Simulation summary

Within DFT-r2SCAN, YFe2Si2B (P4/mmm) is found to have a Vzz(Y) of -5.46 ×10²¹ V/m², an asymmetry parameter of the electric field gradient at Y of 0.00, a Vzz(Fe) of 3.39 ×10²¹ V/m², an asymmetry parameter of the electric field gradient at Fe of 0.52, a Vzz(Si) of 1.72 ×10²¹ V/m² and an asymmetry parameter of the electric field gradient at Si of 0.00.
La5Al (Cmmm) was studied in DFT-r2SCAN, where its mean La Bader volume equals 32.3 Å3 and its mean Al Bader volume equals 36.0 Å3.
Within DFT-HSE06, RbGdZnS3 (Cmcm) is found to have a calculated smallest direct gap of 3.72 eV.
Within DFT-r2SCAN, RhPtCu6 (P4/mmm) is found to have a B0 of 189 GPa.
Within DFT-r2SCAN, Hf2PtAu3 (P4mm) is found to have an unscreened free-carrier plasma energy ħω_p of 3.60 eV, a minimum unscreened plasma energy over polarizations of 1.38 eV, a position of the lowest plasmon resonance of 11.19 eV, a solar energy absorption of an opaque layer of 54 %, a fraction of daylight transmitted by a 10-nm-thick film of 25 % and a width of the hyperbolic region of 0.20 eV.
Within DFT-r2SCAN, V2Mo3Cr2 (C2/m) is found to have a stiffness coefficient c44 of 89.7 GPa, a stiffness coefficient c55 of 111 GPa, a stiffness coefficient c66 of 97.3 GPa, a stiffness coefficient c15 of -15.5 GPa, a stiffness coefficient c25 of 10.4 GPa and a stiffness coefficient c35 of 29.1 GPa.
SrRhBi2 (P4/nmm) was studied in r²SCAN+rVV10, where its Vzz(Sr) equals -2.81 ×10²¹ V/m², its asymmetry parameter of the electric field gradient at Sr equals 0.00, its magnitude of CQ(Sr) equals 20.7 MHz, its highest nuclear quadrupole resonance frequency of strontium equals 3.46 MHz, its Vzz(Rh) equals -0.83 ×10²¹ V/m² and its asymmetry parameter of the electric field gradient at Rh equals 0.00.
Within DFT-r2SCAN, Zr2Pt2In (P4/mbm) is found to have an imaginary part of the interband dielectric function at 0.5 eV of 37, an imaginary part of the interband dielectric function at 0.75 eV of 36, an imaginary part of the interband dielectric function at 1 eV of 43, an imaginary part of the interband dielectric function at 1.25 eV of 32, an imaginary part of the interband dielectric function at 1.5 eV of 25 and an imaginary part of the interband dielectric function at 2 eV of 17.